Formula; Space group; System; Method; Remark; E_vac − E_VBM [eV]
CaI2; -; two-dimensional structure; r2SCAN+rVV10; -; 7.09
(001)-oriented ordered Si0.5Ge0.5 surface; C2/m; 13.4 Å film, hydrogen-capped; PBEsol; doubtful: the cell's symmetry or starting geometry may have kept it from a lower structure; 4.63
BaIn2Te4; I422; (100) surface, 12.7 Å film; PBEsol; -; 5.36
(100)-oriented CaMnF6 surface; C2/m; 7.8 Å film; optPBE-vdW; -; 8.43
(010)-oriented BaLaCuS3 surface; P21/m; 8.1 Å film; HSE06; -; 4.88
RaFAt; P4/nmm; (100) surface, 9.6 Å film; HSE06; -; 5.43
Rb2TeBr4I2; I4/m; (101) surface, 12.7 Å film; r2SCAN; -; 6.12
(110)-oriented Cu2HgSiSe2Te2 surface; Fmm2; 11.8 Å film; PBEsol; -; 4.99
(010)-oriented monoclinic wolframite ScNbO4 surface; -; 5.7 Å film; PBEsol; -; 7.42
Ga2AlSb3; P63mc; (10-10) surface, 7.5 Å film; PBEsol; -; 4.67
(010)-oriented Al2Ge2O7 surface; P21/c; 14.4 Å film; PBEsol; -; 7.83
(11-20)-oriented KTaO3 surface; R-3; 10.9 Å film; r2SCAN; -; 6.79
ZnBi2O4; C2/m; (010) surface, 6.8 Å film; r2SCAN; -; 5.66
ZrSnSe4; P2/c; two-dimensional structure, 1 layer; LDA; -; 6.08
Hg5Se2Te3; I-4m2; (100) surface, 9.0 Å film; r2SCAN; -; 5.24
(100)-oriented K2CaBr4 surface; C2/m; 6.1 Å film; LDA; -; 6.16
In2Al2NP3; P3m1; (11-20) surface, 5.8 Å film; r2SCAN; -; 5.57
HfZr2S6; -; two-dimensional structure; HSE12s; -; 7.21
SnPt3S2Se6; -; two-dimensional structure; HSEsol+SOC; doubtful; 6.14
(001)-oriented HfFeGe surface; P4/nmm; 6.2 Å film; r2SCAN+rVV10; -; 3.63
(010)-oriented CuSnBiTe3 surface; P21/m; 8.5 Å film; r2SCAN; -; 4.98
(010)-oriented ordered In0.5Ga0.5P0.75As0.25 surface; Cm; 10.1 Å film; SCAN+rVV10; -; 5.45
(100)-oriented K2CuVSe4 surface; Fddd; 4.2 Å film; r2SCAN; -; 4.16
(001)-oriented IrPTe surface; P213; 6.0 Å film; HISS; -; 5.54